DFT results

## interstitial Cu in amorphous As₂Se₃, charge q = 0, average of all cells
DD-PBE0 on r2SCAN geometries results
remark: not checked against measurements; a learned potential made the glass; charge or spin leaves the guest in some cells; the guest binds to a flaw of the glass in some cells
barrier to migrate 10 Å from its lowest site: 0.70 eV

## RuSi (space group Pm-3m), H migration by the interstitial mechanism
PBEsol on rescaled r2SCAN geometries results
remark: not checked against measurements
migration barrier for diffusion in three dimensions (without zero-point energy): 0.17 eV
migration barrier for diffusion in three dimensions (with zero-point energy from r2SCAN): 0.10 eV

## Mo(110) (clean), gain peak (mostly the wag of CH2 bonded to C and S) in the infrared difference spectrum (after less before, reacting groups only, field normal to the surface, 20 cm-1 line width) of the step EtSH → SEt* + H* (EtSH dissociates at a bond to H), slab model with a cell area of 1.1 nm²
r2SCAN+rVV10 results
remark: such values missed their lab check in r2SCAN+rVV10; the product may have lower forms
harmonic wavenumber: 1238 cm-1

## reaction Rh(MeCp)(chd)* + H* → Rh(chd)* + MeCpH* on Rh(111), MeCpH: 1-methylcyclopentadiene, chd: 1,3-cyclohexadiene
rev-vdW-DF2 results
remark: this method puts whole depositions too far uphill
reaction energy (each species adsorbed separately): -1.54 eV

## two-atom system of uncharged Cr and Ag in free space, unrestricted formalism, lowest electronic state obtained
scalar-relativistic r2SCAN results
expectation value of S² (0.6 Å apart): 0.78
expectation value of S² (0.7 Å apart): 3.78
expectation value of S² (0.8 Å apart): 3.79
expectation value of S² (0.9 Å apart): 3.80
expectation value of S² (1 Å apart): 3.80
expectation value of S² (1.1 Å apart): 3.80

## amorphous SiO₂ surface at a coverage of 4.1 OH per nm², C atom (in C4H12NSi; bonded to 3 H and C; one of 3 alike) of the adsorbed product of the step O-H* + SiH2(NHtBu)2 → O-SiH2(NHtBu)* + tBuNH2, areal coverage of 0.69 per square nanometer
PBEsol ΔSCF on r2SCAN+rVV10 geometries results
remark: its lab check passed, but had no case like this; one small patch, and a learned potential made the glass; the surface is metastable, as it has a lower form; the product may have lower forms
core-level C 1s binding energy (from the vacuum level of the adsorbate-free surface, calibrated to one measured line): 289.97 eV

## monoclinic zirconium dioxide, point defect Bi_Zr, charge state +1
r²SCAN results
Bader charge of O (mean over 3 atoms 2.1 Å from the defect's centre): -1.23 e
Bader charge of O (mean over 3 atoms 2.2 Å from the defect's centre): -1.27 e
Bader charge of O (one atom 2.3 Å from the defect's centre): -1.30 e
Bader charge of Zr (one atom 3.4 Å from the defect's centre): 2.66 e
Bader charge of Zr (mean over 5 atoms 3.5 Å from the defect's centre): 2.67 e
Bader charge of O (one atom 3.6 Å from the defect's centre): -1.30 e

## 3C-silicon carbide, point defect Au_Si
DD-RSH-CAM results
remark: spin-orbit coupling matters here, and is left out; less sure for a partly filled d or f shell
transition level above valence band (+1/0): 0.72 eV
transition level below conduction band (+1/0): 1.72 eV
transition level above valence band (0/-1): 1.83 eV
transition level below conduction band (0/-1): 0.61 eV

## alpha-Al2O3 (space group R-3c), F on O's site, charge 0, spin 1/2, about C2 symmetry, nucleus: Al with 6 O at 1.82 to 1.99 Å, 2.76 Å from the atom with the most spin, mean of 2 alike
DD-PBE0 on HSE06 geometries results
remark: this charge is never the stable one; the isotropic part lacks core polarization
isotropic ²⁷Al hyperfine coupling a: 33.6 MHz
axial ²⁷Al hyperfine coupling b (A∥ = a + 2b): 1.43 MHz

## gaseous CH3C(CH2)(CH3)OH
ωB97M-V//ωB97X-D3(BJ) results
remark: not checked against measurements
adiabatic ionization energy (the cation is rearranged): 5.74 eV

## monoclinic hafnia (space group P2₁/c), point defect Te_O, lowest-energy configuration for each charge state
r²SCAN results
remark: not checked against measurements
lowest principal value of the elastic dipole (positive if it expands the crystal) (charge 0): 6.4 eV
middle principal value of the elastic dipole (positive if it expands the crystal) (charge 0): 19.0 eV
highest principal value of the elastic dipole (positive if it expands the crystal) (charge 0): 41.1 eV

## gaseous CH2CHCHCO, 10 Pa in 100 Pa N₂
unimolecular rate theory on CCSD(T)//PBE0-D3(BJ) results
remark: the same calculation in ωB97M-V missed its lab check on main-group rates; faster routes may be missing; the fastest channel needs a change of spin, so may be far slower; a large T1 diagnostic; a species has a lower, rearranged form
log10 of an upper bound on the total one-step unimolecular decomposition rate in s⁻¹ (100 °C): -19.0
log10 of an upper bound on the total one-step unimolecular decomposition rate in s⁻¹ (200 °C): -11.4
log10 of an upper bound on the total one-step unimolecular decomposition rate in s⁻¹ (300 °C): -6.7
log10 of an upper bound on the total one-step unimolecular decomposition rate in s⁻¹ (400 °C): -3.5
temperature at which an upper bound on the total one-step unimolecular decomposition rate reaches 0.01 s⁻¹: 465 °C

## La-doped polar orthorhombic HfO₂ (Pca2₁) with La on 6.25% of cation sites and charge-compensating vacancies on 1.56% of O sites, (001) film, biaxial strain ε = +2%, one quasi-random cation arrangement in a Hf₃₀La₂O₆₃ cell
r2SCAN+rVV10 results
volume per cation site: 34.75 Å³
mean polar displacement of the anions from their fluorite sites: 0.252 Å
mean in-plane stress (positive if tensile): 7.7 GPa

## an isolated pair of neutral Ga and Ba atoms, lowest electronic state found
scalar-relativistic r2SCAN results
energy of the next electron configuration found above the lowest (2 Å apart): 0.43 eV
energy of the next electron configuration found above the lowest (2.2 Å apart): 0.07 eV
energy of the next electron configuration found above the lowest (2.4 Å apart): 0.37 eV
energy of the next electron configuration found above the lowest (2.6 Å apart): 0.73 eV

## two-atom system of uncharged Cl and Mn in free space, unrestricted formalism, lowest electronic state obtained
scalar-relativistic r2SCAN results
expectation value of S² (0.5 Å apart): 0.00
expectation value of S² (0.6 Å apart): 0.00
expectation value of S² (0.7 Å apart): 2.01
expectation value of S² (0.8 Å apart): 2.01
expectation value of S² (0.9 Å apart): 2.01
expectation value of S² (1 Å apart): 6.00

## ferroelectric LN, point defect Crᵢ
r²SCAN results
remark: a lower state may be missing; the guest may have taken a host atom's site
local moment on the Cr atom (charge +3, in its PAW sphere): 2.60 μB

## wurtzite GaN co-doped with Ca (4.17% of cation sites) and Ti (4.17% of cation sites), σ = 0, single SQS configuration, Ga₄₄Ca₂Ti₂N₄₈
HSE results
remark: not checked against measurements
static permittivity perpendicular to c (at fixed strain): 9.74
static permittivity along c (at fixed strain): 10.97

## amorphous phase of In-Ga-Zn-O with 4:2:3 cation stoichiometry, O atom (bonded to 2 In and 2 Zn; 2.97 Å from the defect) at interstitial H (charge +1; as a hydroxyl; nearest metals Zn at 2.4 Å, Zn at 2.5 Å, Zn at 2.6 Å, In at 2.8 Å and In at 3.6 Å)
r²SCAN results
remark: such values missed their lab check; a learned potential made the glass; includes a lasting rearrangement of the glass; the sign means little, as η is near 1
quadrupole coupling C_Q of ¹⁷O: 2.31 MHz
field-gradient asymmetry η: 0.98

## bare, unpassivated amorphous InGaZnO₄, In atom (bonded to 2 C and N, and to O of the surface) of intact adsorbed (3-dimethylaminopropyl)dimethylindium, areal coverage of 0.86 per square nanometer
PBEsol ΔSCF on r2SCAN+rVV10 geometries results
remark: not checked against measurements; one small patch, and a learned potential made the glass; partly dissociated, with a bond stretched by over 18%; at best metastable, as a reacted form is lower
core-level In 3d5/2 binding-energy shift (relative to In bonded to 3 C and N in gaseous InMe2(dmp)): 1.50 eV

## splitting of a free RhCl₂ molecule into neutral RhCl and Cl fragments
r2SCAN-D4//ωB97X-D3(BJ) results
remark: not checked against measurements
bond dissociation energy at 0 K: 3.48 eV

## BF₃ on free-standing graphene, 0.77 intact molecules per nm²
r2SCAN+rVV10 results
net Bader charge on the adsorbate: -0.03 e
work function change on adsorption: 0.05 eV

## NbN (space group P-6m2), H trapped at a vacancy of N, H next to 6 Nb and 2 N
r²SCAN results
vibrational energy ħω of H in the fixed host (lowest of three modes): 83 meV
vibrational energy ħω of H in the fixed host (middle of three modes): 83 meV
vibrational energy ħω of H in the fixed host (highest of three modes): 103 meV

## planar-constrained hexagonal h-GaN with 12.5% of the cations replaced by Ca and 12.5% by Si, σ = 0, single SQS configuration, Ga₃₆Ca₆Si₆N₄₈
r2SCAN+rVV10 results
volume per cation site: 22.69 Å³
c/a ratio: 1.358

## platinum silicide (PtSi) (space group Pnma), suspended 0.76 nm diameter [001]-oriented nanowire, 18 atoms per unit cell, composition Pt₉Si₉
r²SCAN results
remark: partly reconstructed from the ideal cut
mean change in bond length on relaxing from the ideal cut: -1.5 %
largest distance between nuclei across the wire: 6.5 Å

## the aqueous equilibrium [Ta(O2)(OH)4(H2O)]⁻ ⇌ [Ta(O2)(OH)5]²⁻ + H⁺, ligand, in any protonation state: peroxide
ωB97M-V/SMD//B3LYP-D4 with 12 explicit outer waters results
remark: this method missed its lab check; the method's mean absolute error on like measurements is 1.6 log units
pKa at 25 °C: 5.4
standard Gibbs energy of reaction at 25 °C: 30.8 kJ/mol

## H_i near the pseudomorphic Si₀.₇₅Ge₀.₂₅/Si(001) interface, bonded to 2 Si (charge +1) or 1 Si (charge -1), 1.3 Å into Si from interface 1
r²SCAN results
remark: one site in one model; the same calculation in HSE06 missed its lab check
effective correlation energy U (charge 0): -0.12 eV

## perovskite SrTiO₃ with 1 Ti replaced by Ce in a supercell of 4 formula units, stress-free, space group P1, pseudocubic axes a ≤ b ≤ c
LDA results
remark: not checked against measurements; the cell is polar, so this may be a frozen ferroelectric's response; omits the quantum motion that keeps real SrTiO3 non-polar; includes local shifts around the defects
ionic polarization from formal charges: 23.3 μC/cm²

## adsorbed W monomer at a type-B step (triangular microfacet) on Pt(111)
transition-state theory on PBEsol results
remark: the same calculation in r2SCAN+rVV10 missed its lab check on barriers; the adatom is metastable, as it's lower once it enters or rearranges the surface; the prefactor is assumed, and may be tenfold off
rate per path of descending the step by exchange (25 °C): 3.6e+08 s⁻¹
rate per path of descending the step by exchange (100 °C): 2.4e+09 s⁻¹
rate per path of descending the step by exchange (250 °C): 2e+10 s⁻¹
rate per path of descending the step by exchange (400 °C): 6.6e+10 s⁻¹

## Ni in place of one Si atom 3.5 Å below the Ni-terminated δ-Ni2Si(100) surface, axes chosen so that b < a < c
rev-vdW-DF2 results
remark: this method missed its lab check on pure metals; the clean slab may be magnetic
substitution energy (Ni taken from ferromagnetic solid Ni, Si returned to solid Si): 1.79 eV

## a-SiBCN (8 at.% H, Si₂₈B₂₄N₅₄C₈H₁₀ supercell), reaction B-C + HF → B-F + H-C of one molecule with one B-C bond, at one 1.57 Å bond picked as typical, with the attacked B bonded to 2 N and 1 C, and the leaving C to 2 B and 2 Si at angles of 108°, 113° and 114° to the bond, in the product
r2SCAN+rVV10 results
remark: the glass is a bond-switching model; the molecule splits at another bond first
Bader charge of the attacked B: 2.34 e
Bader charge of the leaving C: -2.11 e
Bader charge of the molecule's F: -0.87 e
Bader charge of the transferred H: -0.02 e

## polar orthorhombic (Pca21) ZrO2 with Gd on 3.12% of the cation sites and Nb on 3.12% of the cation sites, stress-free, one quasi-random Zr30GdNbO64 cell, uniform polarization reversal with the polar and spacer layers swapping roles
r2SCAN+rVV10 results
remark: this method missed its lab check; another path to the same state is lower; real films switch at far lower fields
intrinsic coercive field from the path's steepest slope (forward): 14.2 MV/cm
intrinsic coercive field from the path's steepest slope (backward): 12.9 MV/cm

## conversion of adsorbed Ti(NH₂)Cl₄ to adsorbed Ti(HCl)(NH)Cl₃ on the N/Ti-terminated TiN(100) surface
harmonic transition-state theory on rev-vdW-DF2 results
remark: this method missed its lab check on barriers
log10 of the forward rate constant in s⁻¹ (200 °C): 0.8
log10 of the forward rate constant in s⁻¹ (300 °C): 3.1
log10 of the forward rate constant in s⁻¹ (400 °C): 4.7
log10 of the backward rate constant in s⁻¹ (300 °C): 11.8